Calculated properties

crystal, system, functional, remark, result
amorphous In-Ga-Zn-O (In:Ga:Zn = 1:2:1), "O atom (bonded to 1 In, 2 Ga and 1 Zn; 3.21 Å from the defect) at interstitial H (charge -1; as a hydroxyl; nearest metals Ga at 2.4 Å, Zn at 2.6 Å, In at 3.0 Å, Ga at 3.1 Å and Ga at 3.5 Å)", r2SCAN, "such values missed their lab check; a learned potential made the glass; it may ionize in a larger cell; metals trap two of the electrons, and in HSE06 such forms are almost never as stable as charge +1", quadrupole coupling C_Q of ¹⁷O 4.48 MHz; field-gradient asymmetry η 0.47
"initially bare CoSi2(111), ending in a Si-Co-Si trilayer, after adsorbing 3.6 O per nm²", 1.10 nm² cell, r²SCAN+rVV10, "a rebuilt layer, which a real surface needn't reach", number of broken back bonds in the cell 6
m-ZrO₂ (space group P21/c) with substitutional Y at 6.25% of cation sites and H at 3.12% of anion sites, "stress-free, Zr₃₀Y₂O₆₂H₂ SQS supercell, one configuration", r²SCAN+rVV10, not checked against measurements, shortest edge of the pseudocubic cell 5.156 Å; middle edge of the pseudocubic cell 5.222 Å; longest edge of the pseudocubic cell 5.326 Å
amorphous In-Zn-O with In:Zn = 1:2, "Zn atom (neighbours O at 1.92, 1.94, 2.01 and 2.11 Å; nearest metal Zn at 2.67 Å; 2.46 Å from the defect) at an O vacancy (charge +2; the missing O was bonded to 5 Zn; nearest metals Zn at 2.0 Å, Zn at 2.1 Å, Zn at 2.1 Å, Zn at 2.5 Å and Zn at 2.5 Å)", LAK ΔSCF on r²SCAN geometries, "not checked against measurements; a learned potential made the glass; includes a lasting rearrangement of the glass; without the cell's charged background, about 0.2 eV higher per unit of positive charge", core-level Zn 2p binding-energy shift (relative to its element's mean in the defect-free film) -0.18 eV
SiO₂ on the polar planes of GaN, N atom (bonded to 4 Ga at 1.87 to 1.98 Å; 2.0 Å from the defect's centre; 1.6 Å into the GaN from the interface at the Ga face (0001) of GaN) at a Ga dangling bond (backed by three N) (charge 0; spin moment 1 μB; 0.7 Å into the GaN from the interface at the Ga face (0001) of GaN) in a stack, r²SCAN ΔSCF on HSE06 geometries, atoms' shifts narrowly missed their lab check; one small model of the interface; the mean of any spin-split line, core-level N 1s binding-energy shift (relative to the mean line inside the GaN without the defect) -0.60 eV
the reaction MoO2F2* → MoO2F* + F* on Mo(110) precovered with 10.7 F per nm², 1.12 nm² cell, optB88-vdW//rev-vdW-DF2, "the same calculation in rev-vdW-DF2 missed its lab check on clean surfaces' barriers; the layer has a lower arrangement that the search missed; the saddle has no imaginary mode on a rigid slab; the layer rearranges into a higher form than its reference, and a lower one may exist; an earlier saddle may be higher", "energy of the transition state relative to the gas-phase reactant -2.94 eV; energy of the transition state less that on the clean surface, both relative to the gas 0.73 eV"
perovskite SrTiO3 with 4 Nd for Sr and 4 Al for Ti in 8 formula units, "one quasi-random cell, stress-free, space group Cc, pseudocubic axes a ≤ b ≤ c, single domain at 0 K and fixed strain", LDA, the same calculation in r2SCAN+rVV10 missed its lab check; omits the quantum motion that keeps real SrTiO3 non-polar, "permittivity between fields of ±1 MV/cm (along a) 38.4; polarization induced by 1 MV/cm (along a, in the stiffer sense) 3.31 μC/cm²; energy density stored at 1 MV/cm (along a, in the stiffer sense) 1.64 J/cm³; polarization induced by 1 MV/cm (along a, in the softer sense) 3.31 μC/cm²; energy density stored at 1 MV/cm (along a, in the softer sense) 1.65 J/cm³"
"α-quartz SiO2(10-10) with 7.6 vicinal silanols per nm², after replacing 5.3 OH per nm² by Cl", surface area of 1.31 nm² per cell, RPBE//r²SCAN+rVV10, -, shift of the vacuum level from the unmodified surface (against the potential deep in the slab) 0.19 eV